Calculated properties

LAK on r2SCAN geometries run on a-InGaZnO4 (cooling rate 3 K/ps), O atom (bonded to 2 In, 1 Ga and 1 Zn; 2.78 Å from the defect) at an O vacancy holding one H (charge +1; as H on metal; the missing O was bonded to 3 In and 1 Zn; nearest metals In at 2.1 Å, In at 2.1 Å, In at 2.5 Å, Zn at 2.7 Å and Ga at 3.1 Å) (remark: such values missed their lab check; a learned potential made the glass) finished: NQCC C_Q for ¹⁷O = -1.80 MHz